First-principles data

Compound	Case	Method	P–Re bond length at the defect [Å]
2H-tungsten diselenide	Re–P complex (ReW–PSe), 2H structure with measured lattice constants, Cs-symmetric defect in charge state 0	HSE06	2.422